compound, case, functional, remark, thermochemical threshold energy at 0 K [eV]
CrO₂Br⁺ + Br + 2e⁻ channel in electron ionization of gaseous CrO₂Br₂, -, CCSD(T)//ωB97X-D3(BJ), not checked against measurements; some of this molecule's thresholds have a large triples correction; a ground state's spin is unsure, 12.73
gas-phase electron-impact dissociative ionization Cu(CO) + e⁻ → Cu⁺ + CO + 2e⁻, -, ωB97M-V//ωB97X-D3(BJ), not checked against measurements, 8.03
Si(NH₂)⁺ + F + 2e⁻ channel in electron ionization of gaseous SiF(NH₂), -, B2GP-PLYP-D3(BJ)//ωB97X-D3(BJ), not checked against measurements, 13.06
polar dissociation of an isolated SiH(SiH₃)₂ molecule to Si(SiH₃)₂⁺ and H⁻ by electron impact, -, CCSD(T)//ωB97X-D3(BJ), not checked against measurements, 10.24
SbH₂⁺ + Br + 2e⁻ channel in electron ionization of gaseous SbH₂Br, -, CCSD(T)//ωB97X-D3(BJ), not checked against measurements, 11.23
the gas-phase ion-pair formation e⁻ + ZnMe(GeH3) → ZnMe⁺ + GeH3⁻ + e⁻, -, B2GP-PLYP-D3(BJ)//ωB97X-D3(BJ), not checked against measurements, 8.62
gas-phase electron-impact dissociative ionization TaO(NH₂)₃ + e⁻ → O⁺ + Ta(NH₂)₃ + 2e⁻, -, r²SCAN-D4//ωB97X-D3(BJ), not checked against measurements, 22.34
the gas-phase dissociative ionization e⁻ + MoOClI → MoClI⁺ + O + 2 e⁻, -, B2GP-PLYP-D3(BJ)//ωB97X-D3(BJ), not checked against measurements, 15.11
gas-phase reaction e + ScCl → Cl⁺ + Sc + 2e, -, r²SCAN-D4//ωB97X-D3(BJ), not checked against measurements; a ground state's spin is unsure, 17.98
dissociative electron attachment to gas-phase TiF₂(OH)₂ yielding TiF(OH)₂⁻ + F, -, r²SCAN-D4//ωB97X-D3(BJ), not checked against measurements, 5.69
polar dissociation of an isolated IrClBr molecule to IrBr⁺ and Cl⁻ by electron impact, -, ωB97M-V//ωB97X-D3(BJ), not checked against measurements, 9.19
gas-phase dissociative ionization e⁻ + PMe2 → PMe⁺ + CH3 + 2 e⁻, -, PBE0-D3(BJ)//ωB97X-D3(BJ), not checked against measurements, 11.77
the gas-phase ion-pair formation e⁻ + PEt → P⁻ + C2H5⁺ + e⁻, -, ωB97M-V//ωB97X-D3(BJ), not checked against measurements, 9.86
gas-phase dissociative ionization e⁻ + nPrNH2 → C2H5⁺ + CH2NH2 + 2 e⁻, parent molecule: propylamine, ωB97M-V//ωB97X-D3(BJ), -, 11.39
the gas-phase dissociative ionization e⁻ + MgCp → Mg + Cp⁺ + 2 e⁻, -, CCSD(T)//ωB97X-D3(BJ), not checked against measurements, 10.38
gas-phase dissociative ionization e⁻ + SiMe3(Me-amd) → SiMe2(Me-amd)⁺ + CH3 + 2 e⁻, "Me-amd: N,N'-dimethylacetamidinato", B2GP-PLYP-D3(BJ)//ωB97X-D3(BJ), not checked against measurements, 7.48
gas-phase negative ion formation via e⁻ + AlH₂(NH₂) → AlH(NH₂) + H⁻, -, CCSD(T)//ωB97X-D3(BJ), not checked against measurements, 2.93
WCl(NH₂)⁺ + Cl + 2e⁻ channel in electron ionization of gaseous WCl₂(NH₂), -, ωB97M-V//ωB97X-D3(BJ), not checked against measurements, 11.93
gas-phase dissociative electron attachment e⁻ + WF5(OEt) → WF4(OEt)⁻ + F, -, B2GP-PLYP-D3(BJ)//ωB97X-D3(BJ), not checked against measurements, 3.41
the gas-phase ion-pair formation e⁻ + nBu → nPr⁺ (rearranged) + CH2⁻ + e⁻, parent molecule: butyl radical, ωB97M-V//ωB97X-D3(BJ), not checked against measurements, 10.64
electron-induced ion-pair dissociation of gaseous RhBr(CO) into CO⁺ and RhBr⁻, -, ωB97M-V//ωB97X-D3(BJ), not checked against measurements, 14.26
the gas-phase dissociative electron attachment e⁻ + TiOF → TiF + O⁻, -, B2GP-PLYP-D3(BJ)//ωB97X-D3(BJ), not checked against measurements, 5.57
the gas-phase ion-pair formation e⁻ + Ir(MeCp)(CO)2 → Ir(MeCp)(CO)⁻ + CO⁺ + e⁻, -, ωB97M-V//ωB97X-D3(BJ), not checked against measurements, 15.53
gas-phase ion-pair formation e⁻ + SiEt2 → SiEt⁺ + C2H5⁻ + e⁻, -, CCSD(T)//ωB97X-D3(BJ), not checked against measurements, 10.03